* amorphous-phase InGaZnO4, Ga atom (bonded to 5 O at 1.82 to 2.01 Å), defect-free, melt-quenched sample 8: r2SCAN with semicore states (remark: such values missed their lab check; a learned potential made the glass) C_Q(⁷¹Ga) 31.2 MHz